Simulation summary

compound	symmetry	system	method	remark	result
MgO (bulk)	Fm-3m	etch reaction MgO(s) + 2 HCl(g) + NMe3(g) → MgCl2(NMe3)(g) + H2O(g)	ωB97M-V//r²SCAN+rVV10	only r2SCAN+rVV10 has a lab check's verdict	overall reaction energy per atom removed 0.07 eV
boundary diffusion of W along the Σ13 (510)[001] symmetric tilt GB in body-centered cubic Mo	-	-	PBEsol	the same calculation in r2SCAN missed its lab check	activation energy for migration of the W–vacancy pair on Mo sites along [001] 1.35 eV; activation energy for migration of the W–vacancy pair on Mo sites along [1-50] 2.96 eV; W interstitial/interstitialcy migration energy, [001] direction 1.41 eV
bare Ta(110) surface	-	ordered monolayer of the phosphonic acid C18H39O3P (R-PO(OH)2 → RPO3* + H2, R = octadecyl)	BEEF-vdW on rev-vdW-DF2 geometries	not checked against measurements; a small difference, which magnifies errors	differential reaction energy per molecule from 3.72 to 4.35 molecules/nm² (negative = favorable) -4.8 eV; differential reaction energy per molecule from 4.35 to 5.21 molecules/nm² (negative = favorable) -1.0 eV
gaseous MoMeCl3	-	name: trichloro(methyl)molybdenum	binary-encounter-Bethe (BEB) theory on G0W0 levels//ωB97X-D3(BJ)	not checked against measurements	Maxwellian electron-impact ionization rate coefficient at T_e = 2 eV 4.4e-16 m³/s; Maxwellian electron-impact ionization rate coefficient at T_e = 3 eV 3.8e-15 m³/s; Maxwellian electron-impact ionization rate coefficient at T_e = 5 eV 2.6e-14 m³/s; Maxwellian electron-impact ionization rate coefficient at T_e = 10 eV 1.3e-13 m³/s
diamond cubic Si	Fd-3m	Ga on Si's site next to interstitial Cr, charge 0, spin 5/2, about C3v symmetry	DD-PBE0 on HSE06 geometries	-	combined contribution of all chromium atoms to the net spin magnetisation 3.69 electrons; combined contribution of all gallium atoms to the net spin magnetisation 0.07 electrons; combined contribution of all silicon atoms to the net spin magnetisation 1.24 electrons
clean Cu(100) surface	-	C atom (bonded to H, 2 C and Ru, and to Cu of the surface) of intact adsorbed Ru(EtCp)2, surface coverage 0.99 nm⁻²	r²SCAN ΔSCF on r²SCAN+rVV10 geometries	its lab check passed, but had no case like this; partly dissociated, with a bond stretched by over 18%	binding energy of the C 1s photoemission line (zero at the Fermi level, calibrated using one measured line) 284.38 eV
Ge4SeS3	P-1, No. 2	calcium-on-germanium substitution (CaGe), alloy with ordered site occupancy, 2i crystallographic site with 3 adjacent sulfur atoms, 2.44 Å away on average	HSE06	-	d_NN(Ca–S) at q = 0 2.77 Å; Ca displacement from the ideal lattice site, charge state 0 0.39 Å
a-In–Ga–Zn–O with cation ratio In:Ga:Zn = 1:2:1	-	O atom (bonded to 2 Ga and 2 Zn; 2.53 Å from the defect) at interstitial H (charge +1; as a hydroxyl; nearest metals Ga at 2.4 Å, Ga at 2.4 Å, Zn at 2.6 Å, Zn at 2.7 Å and In at 2.8 Å)	r2SCAN	not checked against measurements; a learned potential made the glass; without the cell's charged background, about 0.2 eV higher per unit of positive charge; with the core hole its sign may differ	O 1s binding energy shift in the initial-state approximation, relative to the O mean in the pristine film 0.33 eV; O 1s binding energy shift without final-state effects, relative to the same atom in the absence of the defect 0.00 eV
H-covered 3C-SiC(001)-2×1	-	reaction SiH3(g) + H* → SiH4(g) (abstraction by a radical) at a surface Si atom, 1.52 nm² cell	rev-vdW-DF2//r²SCAN+rVV10	not checked against measurements	ΔE_ads before reaction (negative if bound) -0.26 eV; ΔE_rxn from the separated reactants to the separated products -0.31 eV; reaction energy to the adsorbed product state, referenced to the separated reactants, before desorption -0.44 eV; desorption energy of the gaseous product 0.14 eV
polar orthorhombic (space group No. 29) Hf0.5Zr0.5O2 co-substituted with Al (3.12% of cation sites) and Gd (3.12% of cation sites) plus compensating O-site vacancies (1.56% of O sites)	-	stress-free, one Hf15Zr15AlGdO63 SQS, homogeneous ferroelectric reversal along the tetragonal-mediated path	r²SCAN+rVV10	this method missed its lab check; real films switch at far lower fields	intrinsic coercive field from max. dE/dP along the path, forward switching 9.5 MV/cm; backward-switching intrinsic E_c, from the steepest gradient of the energy–polarization path 8.6 MV/cm
AlMe2(OiPr) adsorbed on W(110), with half a layer of O in threefold hollows (2×1)	-	associative (non-dissociative) adsorption at 0.88 nm⁻²	vdW-DF2	not checked against measurements; counts from the monomer, though the vapour can be largely dimers; at best metastable, as a reacted form is lower in r2SCAN+rVV10	ΔE_ads (negative means binding) -1.86 eV
the reaction AlH(acac)* → AlH* + acac* on Pt(111)	-	acac: acetylacetonate	r²SCAN+rVV10//rev-vdW-DF2	the same calculation in rev-vdW-DF2 missed its lab check; a pose with a barely broken bond is lower; DFT didn't follow the whole path	forward barrier E_a,fwd, referenced to the adsorbed reactant 1.38 eV
reaction CoCl2* + Al* → AlCl* + CoCl* on Al/Co-terminated CoAl(110) precovered with 14.3 Al per nm²	-	supercell area of 0.91 nm²	r²SCAN+rVV10//rev-vdW-DF2	the same calculation in rev-vdW-DF2 missed its lab check on clean surfaces' barriers; an adsorbed state may be short-lived; it may split as it lands; the barrier may be too low, as DFT didn't follow the whole path; DFT didn't follow the whole path; the slab's lower magnetic state isn't used	reaction barrier referenced to the separately adsorbed reactants 0.24 eV
SiH2Cl2 adsorbed on Si-terminated CoSi2(111) precovered with 1.3 iPr-amd per nm²	-	1.49 nm² cell, iPr-amd: N,N'-diisopropylacetamidinate	rev-vdW-DF2	this method missed its lab check on clean surfaces	binding energy to the surface (negative if bound) -0.36 eV
GaF3 (bulk)	R-3c	etch reaction GaF3(s) + 3 HBr(g) → GaBr3(g) + 3 HF(g)	RPBE//r²SCAN+rVV10	only r2SCAN+rVV10 has a lab check's verdict	overall reaction energy per atom removed -0.37 eV
surface-hydroxylated bixbyite-structured In2O3(111) bearing 3.4 bridge-bonded OH per nm²	-	C atom (in C2H6GaO; bonded to 2 H, C and Ga) of the adsorbed product of the step O-GaEt2* + H2O → O-GaEt(OH)* + C2H6 (earlier: GaEt3 binds at O-H and loses Et as C2H6), surface coverage 0.56 nm⁻²	PBEsol ΔSCF on r²SCAN+rVV10 geometries	not checked against measurements; the product may have lower forms	C 1s binding energy shift referenced to C bonded to 2 H, C and Ga in gaseous triethylgallium -1.07 eV